First-principles data

compound, space group, case, functional, CBM depth below vacuum [eV]
Y3MoO7, C2221, "(001) surface, ending in Y2O3 over 2 O, from the bulk band edges", DFT-HSE06, 2.28